Computed values

PBEsol + harmonic transition-state theory on rescaled r2SCAN geometries and vibrations run on TaSi2 [P6222], P_i diffusion, via kick-out of Si by P, along the slowest diffusion direction, in the (001) plane (remark: not checked against measurements; one saddle of the network is mostly a move of host atoms, with an assumed prefactor; most of the impurity would be trapped at vacancies, so a measured diffusivity would be lower) finished: log10 diffusivity (m²/s, T = 100 °C) = -15.8, log10 diffusivity (m²/s, T = 400 °C) = -11.5, log10 diffusivity (m²/s, T = 800 °C) = -9.6, activation energy for diffusion from the Arrhenius slope at 400 °C = 0.71 eV, log10 of the diffusion pre-exponential factor D0 (m²/s) at 400 °C = -6.2
RPBE + harmonic transition-state theory on rescaled r2SCAN geometries and vibrations run on ZrSi2 [Cmcm], P migration by the interstitial mechanism, at rest P takes a site of Si and pushes that atom out, in the fastest direction, along [100] (remark: not checked against measurements; one saddle of the network is mostly a move of host atoms, with an assumed prefactor; a lower path may have been missed; most of the impurity would be trapped at vacancies, so a measured diffusivity would be lower) finished: log10 diffusivity (m²/s, T = 100 °C) = -19.2, log10 diffusivity (m²/s, T = 400 °C) = -13.7, log10 diffusivity (m²/s, T = 800 °C) = -11.2, activation energy for diffusion from the Arrhenius slope at 400 °C = 0.91 eV, log10 of the diffusion pre-exponential factor D0 (m²/s) at 400 °C = -6.9